compound & space group & case & method & remark & result \\
\hline
VWN₂ & No. 44 & - & PBEsol & - & N(E) within ~0.4 eV of EF 0.480 states/eV per atom \\
InGaAlAs₃ & - & (010)-oriented film, film thickness ca. 10 Å, Miller indices {100} in the underlying tetragonal lattice, Sb substitution at the outermost As positions & PBE+D3 & - & E_vac − E_VBM 4.35 eV \\
(110) NaCl-type tin(II) telluride surface & - & t_film = 6.8 Å & MS2 & - & surface formation energy 0.49 J m⁻² \\
BiSb₃S₄Te₂ & - & 2D slab & PBE & doubtful & E_vac − E_VBM 5.99 eV \\